compound	symmetry	case	theory	remark	result
Sb interstitial in a-Zr₄₁Si₁₁N₄₈	-	relaxed from the largest voids, mean over sites	PBEsol on r2SCAN geometries	not checked against measurements; a learned potential made the glass	solution energy referenced to bulk Sb 0.49 eV
SiO₂(101) surface (α-cristobalite) bearing 4.9 OH/nm² as single silanols	-	reaction O-Fe(C5H5)* + NH3 → O-Fe(NH2)* + CpH (co-reactant's ligand exchange; following O-H* + FeCp2 → O-Fe(C5H5)* + CpH; the grafted Fe is bonded to one O and one OH of the surface), 1.63 nm² cell	r2SCAN+rVV10	-	q_Bader of the reacting Fe atom at the TS 1.37 e; q_Bader of the reacting N atom at the TS -1.24 e; q_Bader of the reacting H atom at the TS 0.29 e
sapphire (aluminium oxide)	-	Ga_Al-La_Al complex, in its lowest form at each charge	r²SCAN	its two charges lie on unlike sites or axes; not checked against measurements	ε(+/0) − Ev 0.31 eV; pressure coefficient of the energy separation from the VBM up to the (+1/0) level 1 meV/GPa; pressure coefficient of EC − ε(+1/0) 48 meV/GPa
aluminium nitride (AlN)	-	Y_Al-Zr_Al complex, in its lowest form at each charge	HSE06	not checked against measurements	lowest principal value of the elastic dipole tensor for q = +1, EF = E_VBM (positive = expansive) 25.3 eV; intermediate principal component of the defect elastic dipole in charge state +1, Fermi energy at the valence-band maximum, positive for a defect that expands the host 28.3 eV; P_max(q = +1, EF = E_VBM), largest eigenvalue of the elastic dipole tensor (positive = expansion) 28.7 eV
gas-phase protolysis Pt(MeCp)(CH3)3 + CH3C(O)OH → Pt(CH3C(O)O)(CH3)3 + MeCpH	-	MeCpH: 1-methylcyclopentadiene	ωB97X-D3(BJ)	-	activation entropy at 298 K and 1 bar relative to the separated reactants on the singlet surface -187.9 J/(mol K); zero-point vibrational energy contribution to the enthalpy of activation from separated reactants along the singlet path -9.9 kJ mol⁻¹
gaseous TeEtCl	-	name: chloro(ethyl)tellurium	binary-encounter-Bethe (BEB) theory on Hartree-Fock orbitals with an ωB97M-V threshold	this method missed its lab check	total electron ionization (EI) cross-section maximum 13.7 Å²
4H-carborundum	-	F_C-Mg_Si complex, 4H polytype, charge -1, on the C site with 4 Si at 1.89 Å and the Si site with 4 C at 1.89 to 1.90 Å	r²SCAN	-	average Bader charge of 2 Si atoms 3.2 Å from the defect center 2.73 e; Q_Si (Bader, single atom at r = 3.4 Å from the defect centre) 2.75 e; average Bader charge of 2 Si atoms 3.7 Å from the defect center 2.73 e; Q_Si (Bader, single atom at r = 3.8 Å from the defect centre) 2.74 e; Q_C (Bader, single atom at r = 3.8 Å from the defect centre) -2.75 e
vapor-phase conversion of GeH₃Cl and BH₃ into GeH₄ and BH₂Cl by exchange of ligands	-	-	PW6B95-D3(BJ)//ωB97X-D3(BJ)	not checked against measurements	reaction enthalpy ΔHr (298 K) -35.2 kJ mol⁻¹
germanium (Ge)	-	Al_Ge-Al_Ge complex, net spin 1 μB at charge -1 and 0 μB at charge -2	HSE06	the pair isn't bound at some charges; from an extrapolated curve; such values missed their lab check	relaxation energy in charge state -1, from the equilibrium geometry of charge state -2 0.13 eV; S (q = -1, from the q = -2 geometry) 7.5
an extra Ru atom in amorphous TiSi2O6	-	charge 0, mean over cells	r2SCAN+rVV10 on r2SCAN geometries	not checked against measurements; a learned potential made the glass; an electronic state is unsure; charge or spin leaves the guest in some cells; a saddle is unconfirmed; a lower path may be missing	energy barrier to migrate 10 Å from the most stable site 1.59 eV
CHOH(ads) on (CH₃)₃CN-precovered Mo(110) with a (CH₃)₃CN areal density of 2.9 × 10^14 cm⁻²	-	1.75 nm² cell	r2SCAN+rVV10//rev-vdW-DF2	the same calculation in rev-vdW-DF2 missed its lab check on clean surfaces; an adsorbed state may be short-lived; the clean surface's cell may differ in width	adsorption energy relative to that on the clean surface (positive = destabilized) 0.22 eV
gaseous NEt	-	name: ethylnitrene	G0W0@ωB97X-D3(BJ)//ωB97X-D3(BJ)	not checked against measurements	BE of occupied level 13 (levels counted from the highest, degeneracies grouped) 23.0 eV; BE of occupied level 14 (levels counted from the highest, degeneracies grouped) 23.8 eV; BE of occupied level 15 (levels counted from the highest, degeneracies grouped) 26.6 eV; BE of occupied level 16 (levels counted from the highest, degeneracies grouped) 28.1 eV
reaction SiH₃CH₃* → CH₃* + SiH₃* on Si-terminated C54-TiSi₂(111) precovered with 1.7 C₆H₆ per nm²	-	1.82 nm² cell	rev-vdW-DF2	this method missed its lab check on clean surfaces' barriers; an adsorbed state may be short-lived	intrinsic activation energy of the surface step, from the adsorbed reactant 0.82 eV
N on O's site with added H near the interface of amorphous Al2O3 on amorphous In3GaZn2O8	-	2.4 Å into the amorphous In3GaZn2O8 from interface 1	HISS	one site in one model; includes a wider rearrangement of the stack; not checked against measurements	energy released on binding a free H atom, with the defect in charge state +3 both before and after 3.86 eV; energy released on binding a free H atom, with the defect in charge state +2 both before and after 3.94 eV
c-boron nitride	-	C_B-Mg_B complex, charge +1, spin 1/2, about Cs symmetry, nucleus: N with 4 B at 1.56 to 1.57 Å, 2.33 Å from the atom with the most spin, mean of 2 alike	HSE06	-	¹⁴N principal hyperfine coupling constant (smallest in magnitude) 0.58 MHz; intermediate-magnitude principal value of the ¹⁴N hyperfine tensor 0.65 MHz; largest-magnitude principal value of the ¹⁴N hyperfine tensor 14.6 MHz; core contribution to A_iso(¹⁴N) -4.52 MHz
a 4-atom Sb cluster on bare wurtzite ZnO(10-10)	-	unreacted with the surface	r2SCAN+rVV10	this method missed its lab check; the flat form isn't level	ΔE(upright or heaped − flat-lying) 0.36 eV
SiO₂/GaN(11̄00)	-	Ga atom (bonded to 3 N at 1.86 to 1.88 Å; 0.0 Å from the defect's centre; 1.0 Å into the GaN from the interface) at a Ga dangling bond (backed by three N) (charge +1; 1.0 Å into the GaN from the interface) in a stack	HSE06 ΔSCF	atoms' shifts narrowly missed their lab check; one small model of the interface	Ga 2p CLS vs. the mean BE in the defect-free GaN interior 1.75 eV
loss of one N(CH₃)₂ ligand from Al(N(CH₃)₂)3Cl* to form Al(N(CH₃)₂)2Cl* + N(CH₃)₂* on the Al-terminated Ni₂Al₃(101̄1) facet	-	-	RPBE//rev-vdW-DF2	-	intrinsic activation energy of the surface step, from the adsorbed reactant 0.53 eV
SiH₃CH₃* → SiH₂CH₃* + H* on the Si-terminated Mo₃Si(110) surface with 7.4 CH₃/nm² preadsorbed	-	1.35 nm² cell	r2SCAN+rVV10//rev-vdW-DF2	not checked against measurements; the layer rearranges into a higher form than its reference, and a lower one may exist; the layer rearranges into a lower form than its reference; the layer has a lower arrangement that the search missed	ΔEr (each adsorbed species calculated separately) -0.40 eV
surface dissociation step SiH₂I₂* + * → SiH₂I* + I* on Co/Si-terminated CoSi₂(110)	-	-	optB88-vdW//rev-vdW-DF2	not checked against measurements	ΔEr (each adsorbed species calculated separately) -1.03 eV
a-InGaZnO (In:Ga:Zn = 1:1:4)	-	Zn atom (bonded to 4 O; 3.37 Å from the defect) at interstitial H (charge -1; as a hydroxyl; nearest metals Zn at 2.5 Å, Zn at 2.5 Å, Zn at 2.5 Å, Zn at 2.8 Å and Ga at 3.2 Å)	r²SCAN	not checked against measurements; a learned potential made the glass; it may ionize in a larger cell; metals trap two of the electrons, and in HSE06 such forms are almost never as stable as charge +1; without the cell's charged background, about 0.2 eV higher per unit of positive charge; with the core hole its sign may differ	Zn 1s XPS binding energy shift (initial-state approximation) referenced to the mean of all Zn sites in the defect-free film -0.27 eV; ΔEB(Zn 1s, initial state) with respect to the same site in the defect-free cell -0.17 eV
cubic zinc monoselenide (ZnSe)	F4̄3m	As_Se at the Se core of the 30° Shockley partial dislocation, Burgers vector 1/6⟨112⟩, line along ⟨110⟩, glide plane (111), lowest core structure found, one defect per 16.0 Å of line	r²SCAN	this method missed its lab check in Si	binding energy to the dislocation in charge state 0 (positive = attractive) 0.49 eV
non-crystalline La₂Hf₂O₇	-	reaction La-O + H2O → La-OH + H-O of one molecule with one La-O bond, at one 2.5 Å bond picked for a low product, with the attacked La bonded to 7 O, and the leaving O to 2 Hf and 1 La at angles of 105° and 108° to the bond	r2SCAN+rVV10	a learned potential made the glass; other bonds change too; the attacked bond doesn't fully break; the energy may include a settling of the glass	ΔZPE‡ relative to the separated gas molecule and glass host 0.00 eV; change in zero-point energy on reaction (from the free molecule and the empty glass) 0.11 eV
hexagonal dipalladium silicide (Pd₂Si)	P6̄2m	vacancy-mediated calcium diffusion, on Pd's site, paired with a vacancy of Pd, rich limits set by the pure elements or spontaneous vacancies, ignoring other compounds	PBEsol on r2SCAN geometries	the same calculation in r2SCAN missed its lab check; diffusion in real samples may be far faster	Ea for diffusion, equilibrium cv, Pd-rich 2.83 eV; Ea for diffusion, equilibrium cv, Si-rich 1.68 eV